Calculated properties

Sc2SbTe [No. 160] / HISS / mean density of states in a window of roughly ±0.2 eV centred on E_F 0.572 states/eV per atom / Fermi-surface average of v_F 3.506 10⁵ m/s
ScZr4Sn [No. 65] / r2SCAN / mean density of states in a window of roughly ±0.2 eV centred on E_F 1.057 states/eV per atom
InCu2Sn4 [R-3m], -1% biaxial strain in the (11-20) plane / r2SCAN / mean density of states in a window of roughly ±0.2 eV centred on E_F 0.359 states/eV per atom / E(ε) − E(0) 1.154 meV atom⁻¹ / ⟨σ_∥⟩ (tension positive) -0.816 GPa
PdNiSn4 [No. 123], at 2 GPa / HSE06 / mean density of states in a window of roughly ±0.2 eV centred on E_F 0.331 states/eV per atom
TaRuAgNi [Pmmm] / BEEF-vdW / mean density of states in a window of roughly ±0.2 eV centred on E_F 0.248 states/eV per atom / Fermi-surface average of v_F 3.483 10⁵ m/s
TaRu [No. 62] / rev-vdW-DF2 / mean density of states in a window of roughly ±0.2 eV centred on E_F 0.809 states/eV per atom
Zr2WN3 [No. 164] / PBEsol / mean density of states in a window of roughly ±0.2 eV centred on E_F 0.436 states/eV per atom / Voigt–Reuss–Hill shear modulus 132.3 GPa / VRH Young's modulus 346.8 GPa / elastic modulus C11 455.4 GPa / elastic modulus C12 193.4 GPa / elastic modulus C13 256.2 GPa
Pd2Si [No. 189] / revTPSS / mean density of states in a window of roughly ±0.2 eV centred on E_F 0.210 states/eV per atom
BaAu2GaGe [I-4m2], -1.5% biaxial strain in the (110) plane / rev-vdW-DF2 / mean density of states in a window of roughly ±0.2 eV centred on E_F 0.467 states/eV per atom / E(ε) − E(0) 2.113 meV atom⁻¹ / ⟨σ_∥⟩ (tension positive) -0.974 GPa
Ti4N3 [No. 65] / r²SCAN+D3(BJ) / mean density of states in a window of roughly ±0.2 eV centred on E_F 0.495 states/eV per atom
LaAl4 [No. 139], keeping the SrAl4 lattice / PBEsol / mean density of states in a window of roughly ±0.2 eV centred on E_F 0.541 states/eV per atom
MgCu2VTe4 [I-42m] / PBEsol+SOC / mean density of states in a window of roughly ±0.2 eV centred on E_F 0.467 states/eV per atom / max. atomic spin moment m_s 1.403 Bohr magnetons / largest absolute orbital contribution to an atom's magnetic moment 0.027 Bohr magnetons